The recoil ejection of Si(NH2) from the surface of (10-10) face of β-Si3N4 with 4.5 × 10¹⁴ NH2/cm² and 4.5 × 10¹⁴ NH/cm² (COM kick to Si(NH2) along the outward normal, 3 Si-N bonds to slab, group's Si at depth 2.23 Å from topmost atom, A_cell = 1.32 nm², T = 0 K) was studied in r2SCAN, where its mean length of its Si-N bonds to the surface (before the kick) equals 1.73 Å, its Si-N bond length within the group (before the kick) equals 1.73 Å, its mean N-H bond length within the group (before the kick) equals 1.02 Å, its total Bader charge of the group (before the kick) equals 2.32 e, its Bader charge of the kicked Si (before the kick) equals 3.08 e and its mean Bader charge of the N bonded to it (before the kick) equals -2.31 e.